DFT results

| compound | system | functional | remark | result |
|---|---|---|---|---|
| otherwise H-capped (0001) surface of the 4H polytype of SiC | reaction SiH3* + H* → SiH2* + H2(g) (elimination from an adsorbed fragment; the group's H leaves with the other site's H, and its Si atom bonds to that site) at two neighbouring top atoms (Si-SiH3 and Si-H), computational cell spanning 0.98 nm^2 | RPBE//r²SCAN+rVV10 | not checked against measurements | E_a 2.93 eV; activation barrier for the reverse reaction, starting from the adsorbed products 1.77 eV |
| otherwise hydrogen-covered silicon (001)-(2×1) surface | reaction NH3(g) → NH2* + H* (dissociative adsorption) at the two atoms of one dimer (bare Si and bare Si), 2.36 nm² simulation cell | HSE06-D3(BJ)//r²SCAN+rVV10 with a CCSD(T) cluster correction | r2SCAN+rVV10 missed its lab check on barriers | E_a from the adsorbed state 0.99 eV; TS energy vs. separated reactants -0.36 eV; barrier for the reverse reaction 2.02 eV |
| otherwise H-covered Si(110) | reaction SiH4(g) → SiH3* + H* (dissociative adsorption) at two bonded surface atoms (bare Ge and bare Ge), 1.25 nm² cell | RPBE//r²SCAN+rVV10 | r2SCAN+rVV10 missed its lab check on barriers | E_a from the adsorbed state 0.77 eV; TS energy vs. separated reactants 0.96 eV; barrier for the reverse reaction 1.89 eV; overall barrier height, largest energy difference between any state and a later, higher one 0.96 eV |
| α-cristobalite SiO2(101) with a surface F concentration of 4.9 × 10¹⁴ atoms/cm² | etch step (*O)2SiF2 + CF4(g) → (*O)SiF3 + *OCF3 (CF4 breaking the Si-O back bond; once the site has reacted with 1 HF), lateral cell size: 1.63 nm² | r²SCAN+rVV10 | this method missed its lab check on barriers | E_a (from the adsorbed state) 3.26 eV; E_TS (relative to separated reactants) 3.00 eV; reverse activation barrier 2.56 eV; ΔE‡_overall (maximum of E_j − E_i with state j after state i) 3.26 eV |
| hydroxylated monoclinic HfO2(-111), with 2.3 terminal OH and 2.3 bridging OH per nm² | reaction O-H* + O-MoO2Cl* → (O)2MoO2* + HCl (later ligand exchange; following O-H* + MoO2Cl2 → O-MoO2Cl* + HCl; the grafted Mo is bonded to two O of the surface), 1.31 nm² cell | HSE06-D3(BJ)//r²SCAN+rVV10 | r2SCAN+rVV10 missed its lab check on barriers; a higher saddle may lie on the way; a lower path may exist; the saddle may be that of another motion | activation energy E_a 3.22 eV; activation energy of the reverse reaction starting from an intermediate 0.39 eV |
| Cl-covered Ge(111) | reaction AsH3(g) + Cl* → AsH2* + HCl(g) (exchange with a surface group; the two bonds swap partners) at a surface Ge atom, 1.25 nm² cell | HSE06-D3(BJ)//r²SCAN+rVV10 with a ωB97M-V cluster correction | not checked against measurements | E_a from the adsorbed state 1.68 eV; TS energy vs. separated reactants 1.53 eV; E_a,rev (from adsorbed products) 1.85 eV; effective energy barrier including the desorption step (largest climb from any state to any later state) 1.68 eV |
| β-Si3N4(0001) with a mixed termination of 6.0 NH2 nm⁻² and 6.0 NH nm⁻² | etch step (*N)SiF3 + MeOH(g) → *NH + SiF3(OCH3)(g) (MeOH breaking the last Si-N back bond; once the site has reacted with 2 HF; the site also has a dative bond), lateral cell size: 1.50 nm² | HSE06-D3(BJ)//r²SCAN+rVV10 | r2SCAN+rVV10 missed its lab check on barriers; the reference surface relaxed to a lower form | E_a (from the adsorbed state) 1.06 eV; E_TS (relative to separated reactants) 0.50 eV; E_a,rev (from adsorbed products) 1.48 eV |
| amorphous Al2O3 with 7.2 OH per nm² | reaction OH* + OctSH → C8H17S* + H2O (OctSH = 1-octanethiol), 2.22 nm² cell | r²SCAN+rVV10 | this method missed its lab check on barriers; a lower path may exist; one patch of a glass that a learned potential made; the slab has a lower form | activation barrier relative to the adsorbed state 1.11 eV; apparent activation energy relative to the separated reactants -0.21 eV |
| pristine Mo(110) | reaction [C4H9S]* + Mo(PhEt)2 → [C4H9S]Mo(PhEt)* + PhEt (Mo(PhEt)2 = bis(ethylbenzene)molybdenum) at a full inhibitor layer of butanethiol (bound by BuSH → C4H9S* + ½ H2; 5.9 per nm²), less one molecule per cell,, 1.54 nm² periodic slab model | optB88-vdW//r²SCAN+rVV10 | not checked against measurements; from a constrained structure, not a true saddle; its electronic state is in doubt | activation barrier relative to the adsorbed state 5.42 eV |
| amorphous form of AlF3 | ligand transfer F* + Si(CH3)4 → CH3* + SiF(CH3)3, which hands CH3 to a top Al atom (originally bonded to 5 F), in-plane supercell area: 1.39 nm2 | RPBE//r²SCAN+rVV10 | r2SCAN+rVV10 missed its lab check on barriers; a lower path may exist; one site of one small amorphous model | E_a from the adsorbed state 2.07 eV; E_TS relative to the separated reactants 2.07 eV; reverse activation barrier relative to the adsorbed products 1.34 eV |
| Cu(111) with 1.1 I per nm² on its terrace | etch step *CuI + *I → CuI2(g) (the Cu is an adatom, and takes I from the terrace), 0.88 nm² cell | RPBE//r²SCAN+rVV10 | not checked against measurements | energy barrier 0.07 eV; reverse activation barrier relative to the adsorbed products 0.25 eV |
| hydroxylated wurtzite ZnO(10-10), with 3.0 terminal OH, 3.0 bridging OH and 3.0 H2O per nm² | reaction O-H* + Hf(NEtMe)4 → O-Hf(NEtMe)3* + HNEtMe (first ligand exchange), 1.34 nm² simulation cell | r²SCAN+rVV10 | this method missed its lab check on barriers; a barrierless path may exist | E_a from the adsorbed state 0.02 eV; TS energy vs. separated reactants -1.52 eV; E_a,rev (from adsorbed products) 0.17 eV |
| clean GaAs(001) beta2(2x4) | reaction AsH2C(CH3)3(g) → AsHC(CH3)3* + H* (dissociative adsorption; AsHC(CH3)3 goes to the Ga atom and H to the As atom) at a threefold atom at the trench's edge and the dimer atom that it bears (bare Ga and bare As), 2.55 nm² simulation cell | RPBE//r²SCAN+rVV10 | r2SCAN+rVV10 missed its lab check on barriers | E_a from the adsorbed state 0.92 eV; TS energy vs. separated reactants 0.82 eV; barrier for the reverse reaction 0.63 eV |
| bare Ag(111) | etch step HBr(g) → Br (on 3 Ag) + H (on 3 Ag) (HBr breaking its H-Br bond), 1.15 nm² cell | rev-vdW-DF2//r²SCAN+rVV10 | not checked against measurements | E_a from the adsorbed state 0.22 eV; E_TS relative to the separated reactants 0.01 eV; reverse activation barrier, E_a,rev 0.93 eV; maximum energy climb along the reaction path, from any state to a later one 0.22 eV |
| amorphous TiO2 with 4.1 OH/nm² | reaction Mo(CO)6 → Mo(CO)5* + CO, 1.46 nm² periodic slab model | optB88-vdW//r²SCAN+rVV10 | r2SCAN+rVV10 missed its lab check on barriers; one patch of a glass that a learned potential made | activation barrier relative to the adsorbed state 1.32 eV; apparent activation energy relative to the separated reactants 0.49 eV |
| hydroxylated monoclinic ZrO2(-111), with 4.5 bridging OH per nm² | reaction Hf(OtBu)4 → Hf(OtBu)3* + OtBu* (Hf(OtBu)4 = tetrakis(tert-butoxo)hafnium), 1.33 nm² cell | HSE06-D3(BJ)//r²SCAN+rVV10 | r2SCAN+rVV10 missed its lab check on barriers; a lower path may exist; crowded by its periodic images; includes a rearrangement of the surface; the saddle may be that of another motion | activation barrier relative to the adsorbed state 1.08 eV |
| amorphous MoO3 with an OH density of 4.1 nm⁻², as a model of native Mo oxide | reaction O-H* + MoO2Cl2 → O-MoO2Cl* + HCl, 1.46 nm² periodic slab model | HSE06-D3(BJ)//r²SCAN+rVV10 | r2SCAN+rVV10 missed its lab check on barriers; from a constrained structure, not a true saddle; one patch of a glass that a learned potential made | activation barrier relative to the adsorbed state 1.07 eV; apparent activation energy relative to the separated reactants 0.26 eV |
| clean (10-10)-oriented GaN surface | reaction N2H4(g) → N2H3* + H* (dissociative adsorption; N2H3 goes to the Ga atom and H to the N atom) at two bonded surface atoms (bare Ga and bare N), 1.32 nm² simulation cell | HSE06-D3(BJ)//r²SCAN+rVV10 | r2SCAN+rVV10 missed its lab check on barriers | E_a from the adsorbed state 0.63 eV; TS energy vs. separated reactants -1.47 eV; barrier for the reverse reaction 1.66 eV |
| disordered RuO2 layer on Ru(0001), with 3.8 OH per nm² (a model of ruthenium's native oxide) | reaction TiCl4 → TiCl3* + Cl*, 1.57 nm² cell | rev-vdW-DF2//r²SCAN+rVV10 | r2SCAN+rVV10 missed its lab check on barriers; a lower path may exist; a structure isn't fully relaxed; its electronic state is in doubt; one patch of a glass that a learned potential made; the reference surface relaxed to a lower form | activation barrier relative to the adsorbed state 0.90 eV; apparent activation energy relative to the separated reactants -1.11 eV |
| TiN(100) surface without adsorbates | reaction BH3 → BH2* + H* (dissociative adsorption), 1.16 nm² simulation cell | rev-vdW-DF2//r²SCAN+rVV10 | r2SCAN+rVV10 missed its lab check on barriers | E_a from the adsorbed state 1.52 eV; TS energy vs. separated reactants -0.83 eV; barrier for the reverse reaction 0.34 eV |
| H-terminated Si(001)-(2×1) with a subsurface P neighbour (one atom, just below the reaction site) | reaction SiCl2(g) + H* → SiHCl2* (insertion in a surface bond) at a surface Si atom, 2.36 nm² simulation cell | rev-vdW-DF2//r²SCAN+rVV10 | not checked against measurements; a barrierless path may exist; its electronic state is in doubt; other bonds change too | barrier height with respect to the start of the path 0.49 eV; TS energy vs. separated reactants -0.33 eV; barrier for the reverse reaction 1.37 eV |
| AlN(0001) with θ(NH2) = 0.75 and θ(NH3) = 0.25 per top-layer Al atom | reaction N-H* + HfCpCl3 → N-Hf(C5H5)Cl2* + HCl (HfCpCl3 = trichloro(cyclopentadienyl)hafnium), 1.00 nm² periodic slab model | rev-vdW-DF2//r²SCAN+rVV10 | r2SCAN+rVV10 missed its lab check on barriers; the polar slab has an unscreened field | activation barrier relative to the adsorbed state 1.11 eV; apparent activation energy relative to the separated reactants 0.55 eV |
| RuAl(110) at a terrace Br density of 1.0 per nm² | etch step *Al + *Br → AlBr(g) (the Al is an adatom, and takes Br from the terrace), in-plane supercell area: 1.00 nm2 | rev-vdW-DF2//r²SCAN+rVV10 | not checked against measurements; its electronic state is in doubt; r2SCAN+rVV10's magnetism here may be an artefact | energy barrier 0.52 eV; reverse activation barrier relative to the adsorbed products 0.46 eV; overall activation barrier including product desorption (maximum energy increase from any state to a subsequent one) 3.07 eV |
| bare Al(111) | reaction HfCl4 → HfCl3* + Cl* (dissociative adsorption), 1.10 nm² cell | rev-vdW-DF2//r²SCAN+rVV10 | r2SCAN+rVV10 missed its lab check on barriers | E_a from the adsorbed state 0.32 eV; TS energy vs. separated reactants -0.55 eV; barrier for the reverse reaction 0.07 eV; overall barrier height, largest energy difference between any state and a later, higher one 0.32 eV |